Simulation summary

[PBEsol] monoclinic LiBO2 (No. 14), -2.25% [001] uniaxial strain, lateral dimensions fixed: average nearest-neighbor distance = 1.493 Å, shortest O–neighbor distance in the first coordination shell = 1.331 Å, longest O–X distance (X = first-shell neighbor) = 1.412 Å
[PBEsol] orthorhombic ordered Sn0.5Ge1.5SiN4 (No. 44), +2% isotropic strain within the (001) plane: mean atomic volume = 10.2 Å3/atom